compound  system  theory  remark  result
amorphous In-Ga-Zn oxide (In:Ga:Zn = 3:1:2)  Zn atom (bonded to 4 O at 1.94 to 2.08 Å), defect-free, quenched sample 1  LAK on r2SCAN geometries  such values missed their lab check; a learned potential made the glass  ⁶⁷Zn NQCC (C_Q) 17.6 MHz
indium zinc oxide (amorphous, 1 In per 5 Zn)  Zn atom (bonded to 5 O at 1.99 to 2.36 Å), pristine, quenched model 1  HSE06 on r2SCAN geometries  such values missed their lab check; a learned potential made the glass  ⁶⁷Zn NQCC (C_Q) 26.1 MHz
amorphous In-Ga-Zn oxide (In:Ga:Zn = 2:1:3)  Zn atom (bonded to 4 O at 1.94 to 2.02 Å), defect-free, quenched sample 1  LAK on r2SCAN geometries  such values missed their lab check; a learned potential made the glass; the sign means little, as η is near 1  ⁶⁷Zn NQCC (C_Q) 13.5 MHz
gallium zinc oxide (amorphous, 1 Ga per 5 Zn)  Zn atom (bonded to 4 O; 3.64 Å from the defect) at an O vacancy (charge 0; the missing O was bonded to 2 Ga and 1 Zn; nearest metals Ga at 1.4 Å, Ga at 1.6 Å, Zn at 1.7 Å, Zn at 3.3 Å and Zn at 3.4 Å)  r2SCAN  such values missed their lab check; a learned potential made the glass  ⁶⁷Zn NQCC (C_Q) 21.5 MHz; quadrupole asymmetry parameter η 0.52
a-InGaZnO$_{4}$ (cooling rate 3 K/ps)  Zn atom (bonded to 4 O at 1.88 to 2.09 Å), pristine, quenched model 7  LAK on r2SCAN geometries  such values missed their lab check; a learned potential made the glass  ⁶⁷Zn NQCC (C_Q) 23.6 MHz
amorphous indium gallium zinc oxide with an atomic ratio of In:Ga:Zn = 2:1:1  Zn atom (bonded to 4 O; 2.68 Å from the defect) at an O vacancy (charge +2; the missing O was bonded to 1 In, 1 Ga and 2 Zn; nearest metals Zn at 1.9 Å, Ga at 2.0 Å, In at 2.0 Å, Zn at 2.7 Å and Zn at 3.7 Å)  r2SCAN  such values missed their lab check; a learned potential made the glass; includes a lasting rearrangement of the glass; the sign means little, as η is near 1  ⁶⁷Zn NQCC (C_Q) 20.6 MHz; quadrupole asymmetry parameter η 0.93
gallium zinc oxide (amorphous, 1 Ga per 1 Zn)  Zn atom (bonded to 4 O at 1.92 to 2.02 Å), pristine, quenched model 1  HSE06 on r2SCAN geometries  such values missed their lab check; a learned potential made the glass  ⁶⁷Zn NQCC (C_Q) 11.2 MHz
amorphous indium gallium zinc oxide with an atomic ratio of In:Ga:Zn = 1:1:2  Zn atom (bonded to 5 O; to 4 O without the defect; 2.55 Å from the defect) at interstitial H (charge -1; as a hydroxyl; nearest metals Zn at 2.5 Å, Zn at 2.6 Å, Ga at 2.9 Å, In at 3.4 Å and Ga at 3.5 Å)  r2SCAN  such values missed their lab check; a learned potential made the glass; metals trap two of the electrons, and in HSE06 such forms are almost never as stable as charge +1  ⁶⁷Zn NQCC (C_Q) -8.8 MHz; quadrupole asymmetry parameter η 0.85
indium zinc oxide (amorphous, 1 In per 2 Zn)  Zn atom (bonded to 5 O; 3.62 Å from the defect) at interstitial H (charge -1; as H on metal; nearest metals In at 1.9 Å, In at 1.9 Å, In at 3.1 Å, Zn at 3.1 Å and Zn at 3.2 Å)  r2SCAN  such values missed their lab check; a learned potential made the glass; usually not the lowest form at this charge  ⁶⁷Zn NQCC (C_Q) 12.2 MHz; quadrupole asymmetry parameter η 0.23
amorphous In-Ga-Zn oxide (In:Ga:Zn = 10:1:1)  Zn atom (bonded to 5 O at 1.90 to 2.46 Å), defect-free, quenched sample 1  r2SCAN with semicore states  such values missed their lab check; a learned potential made the glass; the sign means little, as η is near 1  ⁶⁷Zn NQCC (C_Q) 22.1 MHz
indium zinc oxide (amorphous, 1 In per 3 Zn)  Zn atom (bonded to 4 O; 3.85 Å from the defect) at interstitial H (charge -1; as a hydroxyl; nearest metals Zn at 2.3 Å, Zn at 2.3 Å, Zn at 2.4 Å, Zn at 2.5 Å and Zn at 2.7 Å)  HSE06 on r2SCAN geometries  such values missed their lab check; a learned potential made the glass; it may ionize in a larger cell; metals trap two of the electrons, and in HSE06 such forms are almost never as stable as charge +1; includes a lasting rearrangement of the glass  ⁶⁷Zn NQCC (C_Q) 18.6 MHz
amorphous indium gallium zinc oxide with an atomic ratio of In:Ga:Zn = 1:1:4  Zn atom (bonded to 3 O; to 4 O without the defect; 1.48 Å from the defect) at an O vacancy (charge 0; the missing O was bonded to 4 Zn; nearest metals Zn at 1.5 Å, Zn at 1.8 Å, Zn at 1.9 Å, Zn at 3.2 Å and Zn at 3.3 Å)  HSE06 on r2SCAN geometries  such values missed their lab check; a learned potential made the glass  ⁶⁷Zn NQCC (C_Q) 11.9 MHz
indium zinc oxide (amorphous, 1 In per 1 Zn)  Zn atom (neighbours O at 1.95, 1.98 and 2.12 Å; H at 1.63 Å; nearest metal In at 2.95 Å; 1.63 Å from the defect) at an O vacancy holding one H (charge +1; as H on metal; the missing O was bonded to 1 In and 3 Zn; nearest metals Zn at 1.9 Å, Zn at 2.0 Å, Zn at 2.1 Å, Zn at 2.7 Å and In at 3.0 Å)  HSE06 on r2SCAN geometries  such values missed their lab check; a learned potential made the glass; includes a lasting rearrangement of the glass  ⁶⁷Zn NQCC (C_Q) 26.1 MHz; quadrupole asymmetry parameter η 0.74
amorphous In-Ga-Zn oxide (In:Ga:Zn = 1:3:6)  Zn atom (bonded to 4 O at 1.97 to 2.17 Å), defect-free, quenched sample 2  r2SCAN with semicore states  such values missed their lab check; a learned potential made the glass  ⁶⁷Zn NQCC (C_Q) -25.6 MHz
amorphous indium gallium zinc oxide with an atomic ratio of In:Ga:Zn = 5:1:6  Zn atom (bonded to 4 O; 3.00 Å from the defect) at interstitial H (charge +1; as a hydroxyl; nearest metals Zn at 2.2 Å, Zn at 2.3 Å, Zn at 2.4 Å, In at 2.8 Å and In at 2.9 Å)  r2SCAN  such values missed their lab check; a learned potential made the glass  ⁶⁷Zn NQCC (C_Q) 13.0 MHz; quadrupole asymmetry parameter η 0.44